We ran r2SCAN+SOC on a neutral Cu-on-Al antisite (site 3 of 3) in La2AgCu3Al4 (P-4m2) (30-atom cell) and found that its near-Fermi-level density of states (DOS, window half-width ≈ 0.4 eV) is 0.584 states/eV per atom.